Simulation summary

| formula | symmetry | system | method | remark | result |
|---|---|---|---|---|---|
| hexagonal Hf4GaGeC2 | P-6m2 | - | HISS | - | density of states within about 0.2 eV of the Fermi level 0.271 states/eV per atom |
| monoclinic Al4Se3S3 | Cm | - | r2SCAN+rVV10 | - | formation energy -1.1 eV per atom |
| trigonal Hf3Zr2TiN6 | P-3m1 | carbon at the nitrogen position (site 2 of 3), 1 out of 24 | DFT-PBEsol | - | density of states within about 0.4 eV of the Fermi level 0.319 states/eV per atom |
| tetragonal In2BP3 | I-4m2 | (100)-oriented surface, 7.5-Å-thick slab | mTASK | - | electron affinity 3.9 eV |
| rhombohedral Cd5ZnS6 | R3 | iodine at the sulfur position (site 4 of 4), 1 out of 12 | MS0 | doubtful: it includes the strain energy of another functional's geometry | substitution energy 1.7 eV |
| tetragonal Ba3Lu2O5Te | P4/mmm | - | hybrid DFT (HSE06) | - | volume 20 Å³ per atom |
| tetragonal Hf2TaIr | P4/mmm | (110)-oriented surface, 9.2-Å-thick slab | HSEsol | doubtful: it includes the strain energy of another functional's geometry | surface energy 2.1 J/m² |
| hexagonal Bi2Si3O9 | P63/m | - | hybrid DFT (HSE06) | - | lattice constant a 6.870 Å; lattice constant c 9.617 Å |
| ScZr3In3 | P63/m | (0001) surface, 12.2 Å film | hybrid DFT (HSE06) | - | work function 3.9 eV |
| trigonal BaMgAu2Zn2 | P-3m1 | (10-10)-oriented surface, 3.9-Å-thick slab | hybrid DFT (HSE06) | doubtful | work function 3.9 eV |
| monoclinic Ba2CaCdTi2Se8 | Pm | - | DFT (r2SCAN) | - | volume 29 Å³ per atom |
| cubic IrCo2Ga | F-43m | (110)-oriented surface, 4.1-Å-thick slab | r2SCAN+rVV10 | - | density of states within about 0.2 eV of the Fermi level 0.594 states/eV per atom; largest spin moment on one atom 2.170 μB |